Computed values

monoclinic Al₃As₅GaIn (Cm, No. 8) by PET-OMAD-S (machine-learned potential) -> formation energy -0.35 eV per atom